| Formula | System | Theory | Remark | Lattice parameter a [Å] | Unit-cell edge c [Å] |
|---|---|---|---|---|---|
| (Be, Zr) co-doped layered hexagonal AlN with 4.17% Be and 4.17% Zr on the cation sites, layers held flat | fully relaxed Al₄₄Be₂Zr₂N₄₈ supercell, one special quasi-random structure | r²SCAN+rVV10 | not checked against measurements | 3.296 | 4.184 |